| formula | space group | system | theory | remark | result |
|---|---|---|---|---|---|
| cuprite red copper oxide | - | hydrogen in an interstitial position, net spin 0 μB at charge +1 and 1 μB at charge 0, in a metastable form at charge 0 | r2SCAN + one-dimensional multiphonon theory with HSE06 coupling | one vibration describes it poorly; from an extrapolated curve; near or past the s-wave limit, so it only shows fast capture; such values missed their lab check badly, and real capture can be far faster | direct multiphonon-emission cross section for conduction-band electron capture at 300 K, q = +1 1.1e-12 cm² |
| bare tetragonal SrTiO$_{3}$(001), TiO$_{2}$-ended, after 2.5 O per nm² were each replaced by 2 Br | - | 1.21 nm² cell | r2SCAN+rVV10 | a rebuilt layer, which a real surface needn't reach | mean atoms-in-molecules (AIM) charge by Bader partitioning for added Br with Ti coordination number 2 -0.60 e; d_Br-Ti (avg.), added Br bound to 2 Ti 2.634 Å |
| GeSe in the amorphous state | - | reaction Ge-Se + CH3OH → Ge-OCH3 + H-Se of one molecule with one Ge-Se bond, at one 2.58 Å bond picked as typical, with the attacked Ge bonded to 2 Se and 1 Ge, and the leaving Se to 3 Ge at angles of 92° and 93° to the bond | r2SCAN on r2SCAN+rVV10 geometries | the same calculation in r2SCAN+rVV10 missed its lab check on reaction energies; a learned potential made the glass; other bonds change too; includes a lasting rearrangement of the glass | Δ$_{r}$E relative to the infinitely separated molecule and glass, negative if exoergic 2.27 eV |
| sodium and gallium co-doped ZnO, hexagonal BN-like polymorph with planarity enforced, 8.33% and 8.33% of cation sites respectively | - | stress-free, one quasi-random Zn40Na4Ga4O48 cell | LDA | not checked against measurements | cell parameter a 3.403 Å; c lattice parameter 4.376 Å |
| elementary step SiCl$_{4}$* → SiCl$_{3}$* + Cl* on Mo$_{3}$Si(110) (Si termination) with CO pre-adsorbed at 3.0 per nm² | - | 1.35 nm² cell | rev-vdW-DF2 | DFT didn't follow the whole path | breaking Si-Cl bond distance at the TS 2.15 Å; absolute value of the transition-state imaginary frequency, frozen slab 101 cm^-1; transition-state net Bader charge of the adsorbate -0.21 e; ΔE$_{ZPE}$‡ for the forward reaction -0.02 eV |
| Hf(CH$_{3}$)$_{2}$(ads) → Hf(CH$_{3}$)(ads) + CH$_{3}$(ads) on HfSi(210) (Si termination, cell axes b < c < a) | - | - | rev-vdW-DF2 | this method missed its lab check | activation energy from the adsorbed reactant 1.38 eV |
| O-site C near the a-Al$_{2}$O$_{3}$/a-InGaZnO$_{4}$ interface | - | 6.3 Å into the amorphous InGaZnO4 from interface 2 | r²SCAN | one site in one model; one charge is only metastable; includes a wider rearrangement of the stack; a lower state of another sort isn't counted; an unsure charge correction; the same calculation in HSE06 missed its lab check | ε(+6/+4) − E$_{VBM}$, a-InGaZnO$_{4}$ 2.55 eV |
| alpha-aluminum(III) oxide | #167 | complex formed by aluminum-site carbon and oxygen-site fluorine, charge +3, spin 1/2, about C1 symmetry, nucleus: O with 4 Al at 1.87 to 2.06 Å, 2.43 Å from the atom with the most spin | HSE06 | - | smallest-magnitude principal value of the ¹⁷O hyperfine tensor 4.92 MHz; principal component of A(¹⁷O) with the second-largest magnitude 5.05 MHz; largest-magnitude principal value of the ¹⁷O hyperfine tensor -80.7 MHz; core spin-polarisation contribution to A$_{iso}$(¹⁷O) 23.8 MHz |
| wurtzite GaN | P63mc | Al on Ga's site next to B on Ga's site, charge +1, spin 1/2, about Cs symmetry, nucleus: Ga with 4 N at 1.93 to 1.95 Å, 1.94 Å from the atom with the most spin, mean of 2 alike | DD-PBE0 on HSE06 geometries | - | ⁶⁹Ga quadrupolar coupling constant C$_{Q}$ 12.7 MHz; spin density integrated over the atom's Voronoi cell -0.005 electrons |
| Fe5/Mo(110) | - | unreacted with the surface | RPBE | the same calculation in r2SCAN+rVV10 missed its lab check | ΔE(upright or heaped − flat-lying) 0.98 eV |
| 4H-SiC | P63mc | Mg on Si's site next to P on Si's site, 4H polytype, charge 0, spin 1/2, on the quasi-cubic site of Si and the quasi-cubic site of Si, about C1 symmetry, nucleus: Si with 4 C at 1.85 to 1.91 Å, 1.85 Å from the atom with the most spin | DD-PBE0 on HSE06 geometries | the isotropic part lacks core polarization | ²⁹Si isotropic hyperfine coupling constant 26.6 MHz; A$_{dip}$(²⁹Si) (A∥ = A$_{iso}$ + 2A_dip) 0.54 MHz |
| thermal ALD of Rh on Rh(211) from [RhCl(CO)2]2, then CH3OH | - | doses: 10 Pa for 2 s then 100 Pa for 10 s, with 5 s purges | a mean-field microkinetic model on RPBE//rev-vdW-DF2 (worse than guessing on published processes) | this model missed its lab check; every site acts as a step edge in the model; the model has no sink for the precursor's carbon, so any that stays limits growth; unlimited, CVD-like growth from an endless supply of gas; growth may be false, as it's under a layer whose volatility is assumed | net GPC (Rh, 200 °C) 7.0 atoms/nm²; net GPC (Rh, 300 °C) 1100 atoms/nm² |
| Si-Si scission by OH⁻(aq) (Si model cluster: Si(SiH$_{3}$)F$_{2}$-SiH$_{3}$) | - | 6 further explicit waters, etchant at 1 mol/L, associative path | r2SCAN-D4/SMD//B3LYP-D4 | this method missed its lab check; the vibrations don't confirm a saddle | activation free energy at 25 °C (largest rise from the reactants or any earlier minimum) 39.3 kJ/mol; log₁₀(k$_{TST}$/s⁻¹) per bond (25 °C, [etchant] = 1 M) 5.9 |
| the gas-phase ion-pair formation e⁻ + SiF3(NEt2) → SiF3⁻ + NEt2⁺ (rearranged) + e⁻ | - | - | CCSD(T)//ωB97X-D3(BJ) | not checked against measurements | minimum energy thermochemically required for the reaction at 0 K 7.32 eV |
| regular Si-Si bond with added NH near the interface of SiO2 on Si(001) | - | 0.2 Å into the amorphous SiO2 from interface 2 | HSE06 | one site in one model | net spin moment of the cell at charge +2 0.00 Bohr magnetons |
| a-GaZnO (Ga:Zn = 2:1) | - | Ga atom (bonded to 4 O and 1 H; to 4 O without the defect; 1.81 Å from the defect) at an O vacancy holding one H (charge +1; as H on metal; the missing O was bonded to 3 Ga; nearest metals Ga at 1.8 Å, Ga at 1.9 Å, Ga at 2.8 Å, Ga at 3.5 Å and Ga at 3.7 Å) | r²SCAN | not checked against measurements; a learned potential made the glass; includes a lasting rearrangement of the glass; without the cell's charged background, about 0.2 eV higher per unit of positive charge; with the core hole its sign may differ | initial-state Ga 1s core-level binding energy shift relative to the Ga average in the defect-free film 0.57 eV; initial-state Ga 1s core-level shift (CLS) from the same atom's binding energy in the pristine structure 0.44 eV |